Calculated properties

Crystal	Space group	Functional	Energy offset between the first and second valence bands [eV]
C17H15NO2S	P-1	r²SCAN+rVV10	0.11